DFT results

α-cristobalite SiO2(101) surface with 4.9 single silanol groups per nm², C atom (in C6H20HfN3O3Sn; bonded to 3 H and N; C-N 1.47 Å; one of 2 alike) of the adsorbed product of the step Sn-O-H* + Hf(NMe2)4 → Sn-O-Hf(NMe2)3* + HNMe2 (earlier: SnCl4 binds at O-H and loses Cl as HCl, then H2O replaces the grafted group's Cl with OH, releasing HCl (three times)), θ = 0.61 nm⁻²; HSE06 ΔSCF on r2SCAN+rVV10 geometries (remark: not checked against measurements; the product may have lower forms); C 1s CLS referenced to C bonded to 3 H and N in free Hf(NMe2)4, average of 8 like atoms: 0.73 eV
surface-fluorinated (-111)-oriented monoclinic HfO2 (fluorine areal density 18.3 nm⁻²), C atom (bonded to H and 3 F) of intact adsorbed CHF3, θ = 0.76 nm⁻²; PBEsol ΔSCF on r2SCAN+rVV10 geometries (remark: not checked against measurements; the surface is metastable, as it has a lower form); C 1s XPS peak shift on the binding-energy scale (zero at C bonded to H and 3 F in gas-phase CHF3): -0.39 eV
AlN(0001), with three F for every four top Al atoms, C atom (bonded to 3 H and In; C-In 2.14 Å) of intact adsorbed InMe3, coverage 1.00 per nm²; HSE06 ΔSCF on r2SCAN+rVV10 geometries (remark: not checked against measurements; the slab has an unscreened polarization field; partly dissociated, with a bond stretched by over 18%; at best metastable, as a reacted form is lower; a bond of the surface opens); C 1s core-electron binding energy shift (ΔCEBE) from C attached to 3 H and one In in gaseous Me3In: 1.51 eV
bare Ge(100), with buckled dimers (p(2×2)), C atom (bonded to 3 H and C; 3.1 Å above the adsorbate-free surface's top heavy atom) of intact adsorbed AlEt3, coverage 0.78 per nm²; r2SCAN ΔSCF on r2SCAN+rVV10 geometries (remark: not checked against measurements; at best metastable, as a reacted form is lower); C 1s chemical shift ΔEb against C with 3 H and one C as neighbours in a free triethylaluminium (TEAl) molecule: -1.49 eV; initial-state component of the C 1s core-level binding energy shift, referenced to C bonded to 3 H and C in isolated gas-phase AlEt3: -0.03 eV; CLS_FS of C 1s with respect to C bonded to 3 H and C in gaseous AlEt3: -1.46 eV